DFT results

polar orthorhombic (Pca21) Hf0.5Zr0.5O2 with La on 6.25% of the cation sites and P on 6.25% of the cation sites, stress-free, one quasi-random Hf14Zr14La2P2O64 cell / r²SCAN+rVV10 (remark: the polar phase is strongly distorted; a more distorted form of the stress-free polar phase is lower) / ECN of P: 4.3 / mean bond length around P: 1.605 Å / ECN of O: 2.9 / mean bond length around O: 2.058 Å
rutile TiO2 with 1 In for Ti and 1 P for Ti in 8 formula units, lowest arrangement found, stress-free, space group Cm / r²SCAN+rVV10 (remark: not checked against measurements) / ECoN(P): 4.9 / largest phosphorus shift from the ideal position: 0.38 Å / mean bond distance around In: 2.119 Å / shortest bond distance involving indium: 2.096 Å / ECoN(In): 6 / largest indium shift from the ideal position: 0.09 Å
Al,P co-doped antipolar orthorhombic Pbca Hf$_{0.5}$Zr$_{0.5}$O$_{2}$ with 9.38% Al and 9.38% P on the cation sites, fully relaxed, single Hf$_{13}$Zr$_{13}$Al$_{3}$P$_{3}$O$_{64}$ SQS / r²SCAN+rVV10 / ECN of P: 3.9 / mean bond length around P: 1.562 Å / ECN of O: 2.8 / mean bond length around O: 1.997 Å